We ran r²SCAN on Sr2Pd4AuGe3 [P-4m2] and found that its principal component of the electric field gradient at the gold site is 7.55 ×10²¹ V/m² and its asymmetry parameter of the electric field gradient at Au is 0.00.